Calculated properties

tetragonal VPdCuP$_{2}$ [P-4m2] | r2SCAN+rVV10 | density ρ: 5.83 g/cc | energy above the lowest-energy combination of other phases: 195 meV atom⁻¹ | energy of cohesion: 4.50 eV per atom | Fermi-level density of states: 0.30 per eV per atom
Au2SbSe3 [C2/c] | r2SCAN+rVV10 | density ρ: 7.81 g/cc | energy above the lowest-energy combination of other phases: 69 meV atom⁻¹ | energy of cohesion: 3.18 eV per atom
FeMo3O6 [Pc] | r2SCAN+U | density ρ: 6.28 g/cc | energy above the lowest-energy combination of other phases: 19 meV atom⁻¹
monoclinic GaRuO$_{3}$ [P2$_{1}$/c] | r²SCAN | density ρ: 7.29 g/cc | energy above the lowest-energy combination of other phases: 94 meV atom⁻¹ | energy of cohesion: 5.02 eV per atom
WB2 [Cmcm] | PBEsol | density ρ: 12.28 g/cc | energy above the lowest-energy combination of other phases: 323 meV atom⁻¹ | Fermi-level density of states: 0.18 per eV per atom; vs expt.: WB2 (hexagonal): density 12.75 g/cm³
CuB2O4 [I-42d] | r2SCAN+U+rVV10 | density ρ: 4.03 g/cc | energy above the lowest-energy combination of other phases: -41 meV atom⁻¹; vs expt.: density 3.859 g/cm³ (tetragonal)
orthorhombic TiP$_{2}$ [Pnma] | r2SCAN+rVV10 | density ρ: 4.31 g/cc | energy of cohesion: 4.92 eV per atom | Fermi-level density of states: 0.198 per eV per atom; vs expt.: TiP2 (phase not stated): density 4.272 g/cm³ (X-ray)
CaMgO2 [P4/nmm] | r²SCAN | density ρ: 3.40 g/cc | energy above the lowest-energy combination of other phases: 88 meV atom⁻¹ | energy of cohesion: 5.38 eV per atom
orthorhombic Zn$_{2}$CoF$_{6}$ [Pbcn] | r2SCAN+U+rVV10 | density ρ: 4.97 g/cc | energy above the lowest-energy combination of other phases: 7 meV atom⁻¹
trigonal Ni$_{2}$CoS$_{6}$ [P-3] | r²SCAN | density ρ: 4.55 g/cc | energy above the lowest-energy combination of other phases: 7 meV atom⁻¹ | energy of cohesion: 3.96 eV per atom | Fermi-level density of states: 0.12 per eV per atom
monoclinic In$_{2}$SiO$_{5}$ [C2/c] | r²SCAN | density ρ: 5.62 g/cc | energy above the lowest-energy combination of other phases: 18 meV atom⁻¹ | energy of cohesion: 5.25 eV per atom
tetragonal MnFe$_{4}$N$_{5}$ [I-4] | r²SCAN | density ρ: 5.32 g/cc | energy above the lowest-energy combination of other phases: 36 meV atom⁻¹ | energy of cohesion: 4.78 eV per atom | Fermi-level density of states: 0.27 per eV per atom